Computed values

1. strontium oxide, (10$\bar{1}$1)-oriented film, ~15 Å thick: DFT-PBEsol IP 4.48 eV